Relaxed structures from a DFT study of interstitial Pd at the 30° Shockley partial in Ge (Fd-3m)

They can include metastable forms and reference structures, such as a clean host or a free molecule. Learned potentials proposed many of the starting structures, and made any amorphous part.

The defect in the perfect supercell (Ge576Pd, charge -2), relaxed in r2SCAN:
577
Lattice="20.8635 -19.6703 0 20.8635 19.6703 0 0 0 16.0607" pbc="T T T"
Ge 23.186 -16.39 -0.001
Ge 18.547 -13.113 -0.001
Ge 25.502 -13.113 -0.001
Ge 13.912 -9.835 -0.002
Ge 20.866 -9.836 -0.001
Ge 27.81 -7.376 -0.001
Ge 9.274 -6.556 -0.001
Ge 23.18 -6.557 -0.001
Ge 37.107 -4.08 0.005
Ge 11.593 -3.281 -0.001
Ge 18.548 -3.283 -0.002
Ge 25.501 -3.278 -0.002
Ge 32.453 -3.262 0
Ge 32.452 -0.807 0.001
Ge 39.417 -0.811 -0.001
Ge 0.006 0.006 -0.001
Ge 6.955 -0.003 -0.001
Ge 13.911 -0.005 -0.001
Ge 20.866 -0.003 -0.001
Ge 27.819 0.003 -0.001
Ge 34.773 0.005 -0.001
Ge 13.912 2.452 -0.001
Ge 9.271 3.272 -0.001
Ge 16.236 3.258 0.006
Ge 23.184 3.278 -0.002
Ge 30.137 3.284 -0.001
Ge 37.093 3.281 -0.001
Ge 9.268 5.729 -0.001
Ge 16.239 5.712 0.013
Ge 11.582 6.55 0.006
Ge 18.552 6.55 0
Ge 25.503 6.558 -0.001
Ge 32.456 6.559 -0.002
Ge 11.591 9.006 0.01
Ge 18.572 9.009 0.004
Ge 20.881 9.835 0.003
Ge 27.822 9.837 -0.002
Ge 16.224 13.137 0.037
Ge 18.558 16.404 0
Ge 13.908 9.793 0.066
Ge 13.886 12.368 0.132
Ge 19.707 -16.39 2.006
Ge 19.707 -13.933 2.005
Ge 26.658 -13.936 2.006
Ge 15.07 -13.112 2.006
Ge 22.025 -13.114 2.006
Ge 15.071 -10.655 2.005
Ge 22.026 -10.657 2.004
Ge 28.97 -10.658 2.009
Ge 10.435 -9.834 2.006
Ge 17.388 -9.835 2.006
Ge 24.343 -9.836 2.005
Ge 10.435 -7.377 2.004
Ge 17.387 -7.378 2.005
Ge 24.338 -7.378 2.006
Ge 31.256 -7.386 2.012
Ge 12.752 -6.558 2.006
Ge 19.704 -6.56 2.006
Ge 26.653 -6.556 2.008
Ge 5.798 -4.098 2.005
Ge 12.753 -4.1 2.005
Ge 19.708 -4.103 2.005
Ge 26.66 -4.098 2.005
Ge 33.605 -4.07 2.015
Ge 8.116 -3.278 2.006
Ge 15.07 -3.281 2.006
Ge 22.024 -3.28 2.006
Ge 28.977 -3.274 2.006
Ge 35.933 -3.271 2.01
Ge 1.163 -0.819 2.006
Ge 8.116 -0.821 2.005
Ge 15.072 -0.825 2.006
Ge 22.026 -0.822 2.005
Ge 28.979 -0.816 2.005
Ge 35.932 -0.814 2.007
Ge 3.48 0.001 2.007
Ge 10.434 -0.001 2.006
Ge 17.392 -0.011 2.009
Ge 24.342 0 2.006
Ge 31.293 0.011 2.009
Ge 38.251 0.003 2.007
Ge 17.395 2.443 2.011
Ge 3.48 2.458 2.006
Ge 10.435 2.457 2.005
Ge 24.344 2.458 2.005
Ge 31.296 2.467 2.006
Ge 38.252 2.461 2.006
Ge 5.796 3.277 2.007
Ge 12.754 3.276 2.007
Ge 19.709 3.273 2.008
Ge 26.661 3.28 2.006
Ge 33.614 3.282 2.006
Ge 12.756 5.734 2.007
Ge 19.71 5.731 2.007
Ge 26.663 5.738 2.005
Ge 33.616 5.74 2.005
Ge 15.077 6.548 2.014
Ge 8.111 6.554 2.008
Ge 22.027 6.556 2.007
Ge 28.979 6.561 2.006
Ge 15.108 9.005 2.033
Ge 22.036 9.014 2.009
Ge 28.982 9.018 2.004
Ge 10.423 9.826 2.011
Ge 17.414 9.841 2.009
Ge 24.35 9.836 2.008
Ge 17.408 12.3 2.017
Ge 24.342 12.294 2.003
Ge 19.721 13.116 2.012
Ge 26.66 13.115 2.005
Ge 19.712 15.575 2.007
Ge 22.028 16.394 2.007
Ge 33.547 -6.524 2.086
Ge 20.866 -17.212 4.013
Ge 23.183 -16.392 4.014
Ge 16.23 -13.932 4.013
Ge 23.183 -13.935 4.013
Ge 18.547 -13.113 4.014
Ge 25.499 -13.114 4.015
Ge 11.595 -10.653 4.012
Ge 18.548 -10.656 4.012
Ge 25.498 -10.657 4.015
Ge 13.912 -9.835 4.014
Ge 20.865 -9.837 4.013
Ge 27.813 -9.835 4.017
Ge 13.911 -7.378 4.013
Ge 20.862 -7.38 4.012
Ge 27.805 -7.377 4.018
Ge 9.276 -6.556 4.013
Ge 16.228 -6.559 4.014
Ge 23.177 -6.558 4.013
Ge 30.118 -6.554 4.024
Ge 9.276 -4.098 4.012
Ge 16.23 -4.102 4.013
Ge 23.183 -4.1 4.012
Ge 30.134 -4.094 4.014
Ge 37.093 -4.096 4.014
Ge 4.64 -3.277 4.014
Ge 11.593 -3.279 4.014
Ge 18.549 -3.285 4.015
Ge 25.499 -3.277 4.013
Ge 32.447 -3.258 4.023
Ge 4.64 -0.82 4.013
Ge 11.594 -0.822 4.013
Ge 18.551 -0.83 4.014
Ge 25.501 -0.819 4.012
Ge 32.451 -0.804 4.018
Ge 39.411 -0.819 4.013
Ge 0.002 0.001 4.014
Ge 6.957 0 4.014
Ge 13.912 -0.003 4.014
Ge 20.867 -0.003 4.014
Ge 27.818 0.003 4.013
Ge 34.772 0.007 4.016
Ge 6.958 2.458 4.013
Ge 13.914 2.454 4.013
Ge 20.869 2.454 4.013
Ge 27.82 2.461 4.012
Ge 34.774 2.464 4.013
Ge 9.275 3.278 4.014
Ge 16.234 3.268 4.017
Ge 23.185 3.277 4.014
Ge 30.135 3.287 4.013
Ge 37.092 3.281 4.014
Ge 9.276 5.736 4.013
Ge 16.235 5.724 4.017
Ge 23.187 5.735 4.012
Ge 30.138 5.743 4.012
Ge 11.594 6.556 4.015
Ge 18.55 6.554 4.015
Ge 25.504 6.558 4.014
Ge 32.456 6.56 4.013
Ge 11.596 9.014 4.013
Ge 18.561 9.013 4.018
Ge 25.51 9.015 4.013
Ge 13.915 9.832 4.018
Ge 20.876 9.836 4.017
Ge 27.825 9.838 4.014
Ge 13.912 12.291 4.028
Ge 20.876 12.294 4.017
Ge 27.822 12.295 4.011
Ge 16.23 13.117 4.016
Ge 23.191 13.115 4.016
Ge 23.188 15.573 4.013
Ge 18.548 16.393 4.014
Ge 19.706 -16.392 6.022
Ge 19.706 -13.934 6.02
Ge 26.661 -13.934 6.02
Ge 15.07 -13.112 6.021
Ge 22.022 -13.114 6.022
Ge 15.071 -10.655 6.02
Ge 22.021 -10.657 6.02
Ge 28.979 -10.655 6.02
Ge 10.436 -9.833 6.021
Ge 17.389 -9.836 6.021
Ge 24.337 -9.836 6.022
Ge 10.434 -7.376 6.02
Ge 17.387 -7.379 6.02
Ge 24.332 -7.378 6.02
Ge 31.294 -7.377 6.021
Ge 12.751 -6.557 6.021
Ge 19.704 -6.561 6.021
Ge 26.645 -6.555 6.021
Ge 33.611 -6.551 6.022
Ge 5.801 -4.097 6.02
Ge 12.753 -4.1 6.02
Ge 19.709 -4.105 6.02
Ge 26.657 -4.097 6.02
Ge 33.613 -4.091 6.021
Ge 8.117 -3.277 6.021
Ge 15.07 -3.281 6.021
Ge 22.024 -3.281 6.021
Ge 28.973 -3.274 6.022
Ge 35.932 -3.274 6.022
Ge 1.162 -0.82 6.02
Ge 8.118 -0.82 6.02
Ge 15.072 -0.824 6.02
Ge 22.027 -0.823 6.02
Ge 28.976 -0.815 6.02
Ge 35.933 -0.816 6.02
Ge 3.48 0.001 6.021
Ge 10.435 0 6.021
Ge 17.391 -0.009 6.021
Ge 24.342 0 6.021
Ge 31.289 0.017 6.022
Ge 38.251 0.002 6.022
Ge 17.395 2.447 6.02
Ge 3.48 2.458 6.02
Ge 10.436 2.457 6.02
Ge 24.345 2.457 6.02
Ge 31.294 2.471 6.02
Ge 38.252 2.46 6.02
Ge 5.798 3.279 6.021
Ge 12.753 3.276 6.021
Ge 19.709 3.275 6.021
Ge 26.661 3.28 6.021
Ge 33.614 3.284 6.021
Ge 12.755 5.734 6.02
Ge 19.711 5.733 6.02
Ge 26.663 5.738 6.02
Ge 33.616 5.741 6.02
Ge 8.116 6.557 6.021
Ge 15.073 6.552 6.021
Ge 22.028 6.556 6.021
Ge 28.979 6.562 6.021
Ge 15.073 9.011 6.02
Ge 22.037 9.014 6.02
Ge 28.983 9.018 6.02
Ge 10.435 9.835 6.022
Ge 17.39 9.834 6.021
Ge 24.352 9.836 6.021
Ge 17.389 12.293 6.02
Ge 24.353 12.294 6.02
Ge 19.708 13.114 6.021
Ge 26.667 13.116 6.021
Ge 19.708 15.572 6.02
Ge 22.026 16.393 6.021
Ge 20.866 -17.212 8.028
Ge 23.183 -16.392 8.029
Ge 16.23 -13.932 8.028
Ge 23.183 -13.935 8.027
Ge 18.547 -13.113 8.029
Ge 25.5 -13.114 8.028
Ge 11.595 -10.653 8.028
Ge 18.547 -10.656 8.028
Ge 25.498 -10.657 8.026
Ge 13.912 -9.835 8.029
Ge 20.864 -9.837 8.03
Ge 27.814 -9.835 8.026
Ge 13.911 -7.378 8.028
Ge 20.862 -7.38 8.029
Ge 27.806 -7.377 8.023
Ge 9.275 -6.556 8.03
Ge 16.228 -6.559 8.029
Ge 23.177 -6.558 8.03
Ge 30.119 -6.554 8.02
Ge 9.276 -4.098 8.028
Ge 16.23 -4.101 8.028
Ge 23.183 -4.1 8.029
Ge 30.134 -4.094 8.027
Ge 37.094 -4.096 8.026
Ge 4.641 -3.277 8.028
Ge 11.593 -3.279 8.029
Ge 18.549 -3.285 8.028
Ge 25.499 -3.277 8.03
Ge 32.448 -3.259 8.021
Ge 4.64 -0.819 8.027
Ge 11.594 -0.822 8.027
Ge 18.551 -0.83 8.026
Ge 25.501 -0.819 8.028
Ge 32.451 -0.804 8.023
Ge 39.411 -0.819 8.028
Ge 0.002 0.001 8.029
Ge 6.957 0 8.029
Ge 13.912 -0.003 8.029
Ge 20.867 -0.004 8.028
Ge 27.817 0.003 8.029
Ge 34.772 0.007 8.028
Ge 6.958 2.458 8.027
Ge 13.914 2.454 8.027
Ge 20.869 2.454 8.027
Ge 27.82 2.461 8.028
Ge 34.774 2.463 8.027
Ge 9.275 3.278 8.029
Ge 16.234 3.267 8.026
Ge 23.185 3.277 8.029
Ge 30.135 3.287 8.029
Ge 37.092 3.281 8.029
Ge 9.276 5.736 8.028
Ge 16.236 5.724 8.023
Ge 23.187 5.735 8.028
Ge 30.138 5.743 8.028
Ge 11.594 6.556 8.028
Ge 18.55 6.554 8.028
Ge 25.504 6.558 8.029
Ge 32.456 6.56 8.029
Ge 11.596 9.014 8.028
Ge 18.561 9.013 8.022
Ge 25.51 9.015 8.027
Ge 13.916 9.832 8.025
Ge 20.877 9.835 8.026
Ge 27.825 9.838 8.029
Ge 13.913 12.29 8.013
Ge 20.877 12.294 8.023
Ge 27.822 12.295 8.03
Ge 16.23 13.116 8.027
Ge 23.192 13.115 8.026
Ge 23.188 15.573 8.027
Ge 18.549 16.393 8.029
Ge 19.707 -16.391 10.037
Ge 19.707 -13.933 10.035
Ge 26.659 -13.936 10.034
Ge 15.07 -13.112 10.037
Ge 22.025 -13.114 10.037
Ge 15.071 -10.655 10.036
Ge 22.026 -10.657 10.036
Ge 28.971 -10.658 10.032
Ge 10.435 -9.834 10.037
Ge 17.388 -9.836 10.037
Ge 24.343 -9.836 10.038
Ge 10.435 -7.377 10.036
Ge 17.387 -7.378 10.036
Ge 24.338 -7.378 10.035
Ge 31.256 -7.386 10.029
Ge 12.752 -6.558 10.037
Ge 19.704 -6.559 10.037
Ge 26.653 -6.556 10.035
Ge 33.548 -6.525 9.96
Ge 5.799 -4.098 10.036
Ge 12.753 -4.101 10.035
Ge 19.707 -4.103 10.036
Ge 26.66 -4.098 10.036
Ge 33.606 -4.071 10.026
Ge 8.116 -3.278 10.037
Ge 15.07 -3.282 10.036
Ge 22.024 -3.28 10.037
Ge 28.977 -3.275 10.037
Ge 35.933 -3.272 10.033
Ge 1.164 -0.819 10.035
Ge 8.117 -0.821 10.035
Ge 15.072 -0.825 10.035
Ge 22.026 -0.822 10.036
Ge 28.978 -0.816 10.035
Ge 35.932 -0.815 10.033
Ge 3.48 0.001 10.036
Ge 10.434 -0.001 10.036
Ge 17.391 -0.012 10.034
Ge 24.342 0 10.037
Ge 31.293 0.011 10.034
Ge 38.251 0.003 10.036
Ge 17.395 2.443 10.03
Ge 3.48 2.458 10.035
Ge 10.435 2.457 10.035
Ge 24.344 2.458 10.036
Ge 31.295 2.467 10.034
Ge 38.253 2.46 10.035
Ge 5.797 3.277 10.036
Ge 12.754 3.276 10.035
Ge 19.709 3.273 10.035
Ge 26.66 3.28 10.037
Ge 33.614 3.282 10.037
Ge 12.756 5.734 10.034
Ge 19.71 5.731 10.033
Ge 26.663 5.738 10.036
Ge 33.616 5.739 10.036
Ge 15.078 6.546 10.028
Ge 8.111 6.554 10.035
Ge 22.027 6.556 10.036
Ge 28.979 6.561 10.037
Ge 15.11 9.004 10.006
Ge 22.037 9.014 10.031
Ge 28.982 9.018 10.036
Ge 10.424 9.826 10.033
Ge 17.415 9.841 10.033
Ge 24.351 9.836 10.034
Ge 17.409 12.299 10.023
Ge 24.343 12.294 10.037
Ge 19.722 13.116 10.03
Ge 26.66 13.115 10.038
Ge 19.713 15.575 10.034
Ge 22.029 16.394 10.036
Ge 13.887 12.366 11.911
Ge 20.869 -17.208 12.043
Ge 23.186 -16.39 12.044
Ge 16.23 -13.932 12.043
Ge 23.186 -13.933 12.043
Ge 18.547 -13.113 12.044
Ge 25.502 -13.113 12.044
Ge 11.595 -10.654 12.043
Ge 18.548 -10.656 12.043
Ge 25.505 -10.655 12.045
Ge 13.911 -9.835 12.044
Ge 20.866 -9.836 12.044
Ge 27.823 -9.835 12.047
Ge 13.911 -7.378 12.043
Ge 20.864 -7.379 12.043
Ge 27.81 -7.377 12.041
Ge 9.274 -6.557 12.044
Ge 16.228 -6.558 12.045
Ge 23.18 -6.558 12.044
Ge 30.123 -6.553 12.048
Ge 9.275 -4.1 12.043
Ge 16.23 -4.101 12.043
Ge 23.184 -4.1 12.043
Ge 30.139 -4.094 12.043
Ge 37.107 -4.08 12.037
Ge 4.638 -3.279 12.044
Ge 11.593 -3.281 12.044
Ge 18.548 -3.283 12.044
Ge 25.5 -3.278 12.044
Ge 32.454 -3.262 12.043
Ge 4.638 -0.822 12.043
Ge 11.593 -0.824 12.042
Ge 18.55 -0.826 12.043
Ge 25.502 -0.82 12.043
Ge 32.452 -0.807 12.04
Ge 39.417 -0.811 12.042
Ge 0.006 0.006 12.043
Ge 6.955 -0.002 12.044
Ge 13.911 -0.005 12.043
Ge 20.866 -0.003 12.044
Ge 27.819 0.003 12.044
Ge 34.773 0.005 12.044
Ge 6.955 2.455 12.043
Ge 13.912 2.452 12.041
Ge 20.868 2.455 12.043
Ge 27.82 2.46 12.043
Ge 34.775 2.462 12.043
Ge 9.271 3.273 12.043
Ge 16.236 3.258 12.037
Ge 23.184 3.278 12.044
Ge 30.137 3.284 12.044
Ge 37.093 3.281 12.044
Ge 9.269 5.729 12.041
Ge 16.239 5.711 12.027
Ge 23.186 5.736 12.043
Ge 30.138 5.741 12.043
Ge 11.582 6.55 12.037
Ge 18.552 6.55 12.043
Ge 25.503 6.558 12.044
Ge 32.456 6.559 12.044
Ge 11.592 9.007 12.032
Ge 18.573 9.008 12.036
Ge 25.506 9.015 12.042
Ge 13.91 9.792 11.976
Ge 20.882 9.835 12.039
Ge 27.822 9.837 12.044
Ge 20.86 12.293 12.049
Ge 27.821 12.294 12.043
Ge 16.225 13.136 12.005
Ge 23.179 13.113 12.047
Ge 23.184 15.571 12.043
Ge 18.558 16.403 12.042
Ge 15.124 8.868 14.05
Ge 17.331 12.272 14.05
Ge 19.709 -16.388 14.052
Ge 19.708 -13.932 14.051
Ge 26.663 -13.932 14.051
Ge 15.07 -13.112 14.052
Ge 22.025 -13.113 14.052
Ge 15.071 -10.655 14.05
Ge 22.026 -10.656 14.051
Ge 28.997 -10.65 14.05
Ge 10.435 -9.834 14.052
Ge 17.389 -9.836 14.052
Ge 24.342 -9.835 14.052
Ge 10.434 -7.377 14.05
Ge 17.388 -7.378 14.05
Ge 24.338 -7.378 14.051
Ge 31.289 -7.365 14.051
Ge 12.751 -6.557 14.052
Ge 19.705 -6.559 14.052
Ge 26.654 -6.556 14.052
Ge 33.574 -6.488 14.053
Ge 5.797 -4.1 14.05
Ge 12.753 -4.1 14.05
Ge 19.708 -4.102 14.05
Ge 26.661 -4.098 14.05
Ge 33.632 -4.051 14.051
Ge 8.114 -3.281 14.052
Ge 15.07 -3.281 14.052
Ge 22.024 -3.28 14.052
Ge 28.977 -3.275 14.052
Ge 35.955 -3.264 14.052
Ge 1.161 -0.822 14.05
Ge 8.113 -0.825 14.05
Ge 15.071 -0.824 14.05
Ge 22.026 -0.822 14.05
Ge 28.979 -0.817 14.05
Ge 35.94 -0.808 14.051
Ge 3.478 -0.001 14.052
Ge 10.43 -0.009 14.052
Ge 17.39 -0.007 14.052
Ge 24.342 0 14.052
Ge 31.295 0.008 14.052
Ge 38.257 0.009 14.052
Ge 10.427 2.446 14.05
Ge 17.392 2.449 14.051
Ge 3.481 2.458 14.05
Ge 24.344 2.458 14.05
Ge 31.297 2.465 14.051
Ge 38.255 2.464 14.051
Ge 5.798 3.279 14.052
Ge 12.743 3.259 14.052
Ge 19.708 3.274 14.052
Ge 26.66 3.28 14.052
Ge 33.615 3.282 14.052
Ge 12.718 5.713 14.05
Ge 19.711 5.732 14.05
Ge 26.662 5.738 14.05
Ge 33.616 5.739 14.05
Ge 15.055 6.446 14.051
Ge 8.118 6.56 14.052
Ge 22.027 6.556 14.052
Ge 28.979 6.56 14.052
Ge 22.033 9.014 14.05
Ge 28.981 9.017 14.05
Ge 10.456 9.844 14.053
Ge 17.408 9.792 14.051
Ge 24.348 9.835 14.052
Pd 14.339 11.214 14.053
Ge 24.344 12.293 14.05
Ge 19.67 13.101 14.052
Ge 26.66 13.114 14.052
Ge 19.703 15.564 14.05
Ge 22.021 16.388 14.052
Ge 20.869 -17.208 16.058
Ge 16.23 -13.932 16.059
Ge 23.186 -13.933 16.058
Ge 11.595 -10.654 16.058
Ge 18.548 -10.656 16.058
Ge 25.505 -10.655 16.057
Ge 27.823 -9.835 16.057
Ge 13.912 -7.378 16.058
Ge 20.864 -7.379 16.058
Ge 16.228 -6.558 16.059
Ge 30.122 -6.552 16.057
Ge 9.275 -4.099 16.058
Ge 16.23 -4.101 16.058
Ge 23.184 -4.1 16.058
Ge 30.138 -4.094 16.058
Ge 4.637 -3.279 16.059
Ge 4.638 -0.822 16.058
Ge 11.593 -0.823 16.059
Ge 18.55 -0.826 16.058
Ge 25.502 -0.82 16.058
Ge 6.955 2.454 16.059
Ge 20.868 2.455 16.059
Ge 27.821 2.46 16.058
Ge 34.775 2.462 16.059
Ge 23.186 5.736 16.058
Ge 30.138 5.741 16.058
Ge 25.506 9.015 16.058
Ge 20.86 12.293 16.052
Ge 27.821 12.294 16.058
Ge 23.179 13.113 16.056
Ge 23.184 15.571 16.058
